First-principles data

In the lab, PbSnF4 (P4/nmm) shows a density of 6.57 g/cm³ (tetragonal, X-ray density) and a = 4.226, c = 11.441 Å (tetragonal, 300 K, neutron diffraction). r2SCAN+rVV10 gives alpha-lead tin fluoride a volumetric mass density of 7.151 g/cm^3, a mean NN distance of 2.276 Å, a unit-cell parameter a of 4.276 Å and a shortest interatomic distance involving Pb of 2.492 Å. PBE predicts that Sc$_5$In$_2$N$_7$ (C2/m, No. 12) (C2/m-ordered, unlike-pair fraction 48%) has a volumetric mass density of 5.493 g/cm^3, a mean NN distance of 2.240 Å, a unit-cell parameter a of 10.69 Å, a unit-cell parameter b of 3.242 Å, a lattice parameter c of 9.695 Å and an angle β between the conventional lattice vectors a and c of 95.95 deg. PBEsol predicts that MoTa$_2$ (P$\bar{3}$m1, No. 164) has a volumetric mass density of 15.08 g/cm^3, a mean NN distance of 2.753 Å, a unit-cell parameter a of 4.514 Å, a lattice parameter c of 2.856 Å and an avg. NN distance at the Mo site (8 neighbors) of 2.779 Å. PBE gives C15 TaV$_2$ (Fd$\bar{3}$m, No. 227) (+2.4% (001) biaxial strain) a volumetric mass density of 10.17 g/cm^3, a mean NN distance of 2.644 Å, a d$_{min}$(Ta–first shell) of 2.900 Å, a longest Ta bond length in the first coordination shell of 3.109 Å and a strain perpendicular to the (001) plane of -2.915 %. PBE predicts that ZnTiSn (P6$_3$/mmc, No. 194) has a volumetric mass density of 7.061 g/cm^3, a mean NN distance of 2.761 Å, a unit-cell parameter a of 4.639 Å, a lattice parameter c of 5.853 Å and an avg. NN distance at the Zn site (11 neighbors) of 2.927 Å. PBE gives InGaNAs (R3m, No. 160) a volumetric mass density of 5.768 g/cm^3, a mean NN distance of 2.158 Å, a unit-cell parameter a of 3.813 Å, a lattice parameter c of 18.76 Å and an avg. NN distance at the N site (4 neighbors) of 2.210 Å. LDA predicts that SnSrTi$_2$O$_6$ (Fm$\bar{3}$m, No. 225) has a volumetric mass density of 5.719 g/cm^3, a mean NN distance of 2.093 Å, a unit-cell parameter a of 7.732 Å and an avg. NN distance at the Sn site (12 neighbors) of 2.734 Å. When Cu2Se (cubic C1, Fm-3m) is measured, the density is 6.84 g/cm³. r2SCAN gives copper(I) selenide (Cmcm, No. 63) a volumetric mass density of 6.397 g/cm^3, a mean NN distance of 2.326 Å, a unit-cell parameter a of 4.027 Å, a unit-cell parameter b of 7.465 Å, a lattice parameter c of 7.117 Å and an avg. NN distance at the Se site (5 neighbors) of 2.361 Å. PBEsol predicts that Pb$_2$ZrNbO$_6$ (P4mm, No. 99) has a volumetric mass density of 8.311 g/cm^3, a mean NN distance of 2.113 Å, a unit-cell parameter a of 5.809 Å, a lattice parameter c of 4.112 Å and an avg. NN distance at the Nb site (5 neighbors) of 1.994 Å. As measured, Ni (Fm-3m) has a density of 8.9 g/cm³ (fibre). As measured, Ni (bcc, Im-3m) has a = 2.82 Å (film, for GaAs(001), epitaxial on GaAs(001), grown at 170 K). PBE predicts that nickel (Im$\bar{3}$m, No. 229) has a volumetric mass density of 8.881 g/cm^3, a mean NN distance of 2.425 Å, a unit-cell parameter a of 2.800 Å and an avg. NN distance at the Ni site (8 neighbors) of 2.425 Å. PBE predicts that ZnTaN$_2$ (P$\bar{6}$m2, No. 187) has a volumetric mass density of 10.46 g/cm^3, a mean NN distance of 2.196 Å, a unit-cell parameter a of 3.012 Å, a lattice parameter c of 5.545 Å and an avg. NN distance at the Zn site (6 neighbors) of 2.283 Å. PBEsol gives K$_2$PtF$_4$ (Fmmm, No. 69) a volumetric mass density of 4.665 g/cm^3, a mean NN distance of 2.230 Å, a unit-cell parameter a of 6.295 Å, a unit-cell parameter b of 6.340 Å, a lattice parameter c of 12.46 Å and an avg. NN distance at the Pt site (6 neighbors) of 2.164 Å. PBEsol predicts that ordered Sn$_{0.875}$Si$_{0.125}$ (P3m1, No. 156) has a volumetric mass density of 5.439 g/cm^3, a mean NN distance of 2.741 Å, a unit-cell parameter a of 4.517 Å, a lattice parameter c of 14.85 Å and an avg. NN distance at the Sn site (4 neighbors) of 2.785 Å. As measured, unstrained NiSi2 (Fm-3m) has a density of 4.83 g/cm³. PBEsol predicts that nickel disilicide (Fm$\bar{3}$m, No. 225) (-3% axial strain in the [001] direction) has a volumetric mass density of 4.893 g/cm^3, a mean NN distance of 2.332 Å, a d$_{min}$(Si–first shell) of 2.332 Å, a longest Si bond length in the first coordination shell of 2.332 Å and a mean strain normal to the load axis of 1.310 %. rVV10 gives ScNbZr$_2$F$_6$ (Amm2, No. 38) (under 3 GPa) a volumetric mass density of 5.198 g/cm^3, a mean NN distance of 2.223 Å, a d$_{min}$(Zr–first shell) of 2.147 Å, a longest Zr bond length in the first coordination shell of 2.434 Å and a volumetric change of -12.13 %. As measured, GaCuO2 (R-3m) has a density of 6.034 g/cm³ (X-ray). PBE gives 2H-GaCuO2 (P63/mmc) a volumetric mass density of 6.000 g/cm^3, a mean NN distance of 1.910 Å, a unit-cell parameter a of 3.022 Å, a lattice parameter c of 11.57 Å and an avg. NN distance at the Ga site (6 neighbors) of 2.021 Å. PBE predicts that WMo$_2$C$_3$ (P$\bar{6}$m2, No. 187) has a volumetric mass density of 10.93 g/cm^3, a mean NN distance of 2.199 Å, a unit-cell parameter a of 2.917 Å, a lattice parameter c of 16.99 Å and an avg. NN distance at the W site (6 neighbors) of 2.204 Å. PBEsol predicts that Pb2TiZrO6 (P4/mcc) has a volumetric mass density of 8.296 g/cm^3, a mean NN distance of 2.117 Å, a unit-cell parameter a of 5.637 Å, a lattice parameter c of 8.182 Å and an avg. NN distance at the Pb site (12 neighbors) of 2.851 Å. PBE+D3(BJ) predicts that In4SeS3 (P3m1) has a volumetric mass density of 4.856 g/cm^3, a mean NN distance of 2.565 Å, a unit-cell parameter a of 3.917 Å, a lattice parameter c of 16.33 Å and an avg. NN distance at the In site (4 neighbors) of 2.623 Å. As measured, CdS (F-43m) has a density of 4.82 g/cm³ (cubic) and a = 5.825 Å (zincblende, 298 K). PBEsol gives zinc-blende cadmium sulfide a volumetric mass density of 4.835 g/cm^3, a mean NN distance of 2.526 Å, a unit-cell parameter a of 5.833 Å and an avg. NN distance at the Cd site (4 neighbors) of 2.526 Å. r2SCAN predicts that Ca$_2$LaSiP (P4mm, No. 99) has a volumetric mass density of 2.792 g/cm^3, a mean NN distance of 2.797 Å, a unit-cell parameter a of 4.863 Å, a lattice parameter c of 6.997 Å and an avg. NN distance at the Si site (5 neighbors) of 2.773 Å. PBE+D3(BJ) gives MgGeO$_2$ (P4mm, No. 99) a volumetric mass density of 3.624 g/cm^3, a mean NN distance of 2.002 Å, a unit-cell parameter a of 3.773 Å, a lattice parameter c of 4.151 Å and an avg. NN distance at the Ge site (4 neighbors) of 2.095 Å. PBE predicts that IrCoNi$_2$Si$_8$ (P2/m, No. 10) has a volumetric mass density of 5.948 g/cm^3, a mean NN distance of 2.343 Å, a unit-cell parameter a of 6.743 Å, a unit-cell parameter b of 3.861 Å, a lattice parameter c of 6.763 Å and an angle β between the conventional lattice vectors a and c of 109.8 deg. PBEsol predicts that tetragonal PbVO$_3$ (alternating spin-up and spin-down (110) planes) has a volumetric mass density of 7.658 g/cm^3 and a mean NN distance of 1.928 Å. PBE gives ordered Hf$_{0.25}$Zr$_{0.75}$O$_2$ (Pmm2, No. 25) a volumetric mass density of 6.168 g/cm^3, a mean NN distance of 2.110 Å, a unit-cell parameter a of 6.924 Å, a unit-cell parameter b of 6.924 Å and a lattice parameter c of 6.515 Å. PBEsol predicts that AgAuSe (Fddd, No. 70) has a volumetric mass density of 9.680 g/cm^3, a mean NN distance of 2.544 Å, a unit-cell parameter a of 8.884 Å, a unit-cell parameter b of 10.35 Å, a lattice parameter c of 11.46 Å and an avg. NN distance at the Se site (6 neighbors) of 2.648 Å. PBE gives CuAl3 (P63/mmc) a volumetric mass density of 3.744 g/cm^3, a mean NN distance of 2.526 Å, a unit-cell parameter a of 4.354 Å, a lattice parameter c of 7.806 Å and an avg. NN distance at the Cu site (11 neighbors) of 2.707 Å. PBE gives ordered Mg$_{0.75}$Zn$_{0.25}$O (P4/mmm, No. 123) a volumetric mass density of 4.298 g/cm^3, a mean NN distance of 2.126 Å, a unit-cell parameter a of 3.024 Å, a lattice parameter c of 8.545 Å and a shortest interatomic distance involving Zn of 2.139 Å. r2SCAN predicts that Mg$_4$PbP$_2$Bi$_2$ (P4/mmm, No. 123) has a volumetric mass density of 5.242 g/cm^3, a mean NN distance of 2.699 Å, a unit-cell parameter a of 4.596 Å, a lattice parameter c of 11.76 Å and an avg. 1NN shell distance (Bi site) of 3.072 Å. PBE predicts that PdCuCo$_4$ (P4/mmm, No. 123) has a volumetric mass density of 7.497 g/cm^3, a mean NN distance of 2.374 Å, a unit-cell parameter a of 4.146 Å, a lattice parameter c of 5.228 Å and an avg. NN distance at the Co site (10 neighbors) of 2.677 Å. PBE gives CuRu$_2$P$_2$I$_2$ (F$\bar{4}$3m, No. 216) a volumetric mass density of 6.424 g/cm^3, a mean NN distance of 2.373 Å, a unit-cell parameter a of 10.63 Å and an avg. NN distance at the Ru site (3 neighbors) of 2.312 Å. r2SCAN gives AgSbTeSe (R3m, No. 160) a volumetric mass density of 6.962 g/cm^3, a mean NN distance of 2.918 Å, a unit-cell parameter a of 4.225 Å, a lattice parameter c of 20.19 Å and an avg. NN distance at the Ag site (6 neighbors) of 2.936 Å.